Computed values

formula	system	theory	remark	Ge 3d5/2 BE (vs. E$_{vac}$ of the adsorbate-free surface, one-point calibration to experiment) [eV]	Ge 3d5/2 core-level shift with respect to the substrate line [eV]
bare Ge(100), with buckled dimers (p(2×2))	surface Ge atom (bonded to 3 Ge, and to W of the adsorbate; 0.4 Å below the adsorbate-free surface's top heavy atom; one of 2 alike) beside the adsorbed product of the step WF5* → WF4* + F* (earlier: WF6 dissociates at its bond to F), coverage 0.78 per nm²	PBEsol ΔSCF on r2SCAN+rVV10 geometries	its lab check passed, but had no case like this; a 3p hole stands in for the 3d one; the product may have lower forms; less sure, as electrons probably drifted into a level that the hole pulls down	33.59	-0.23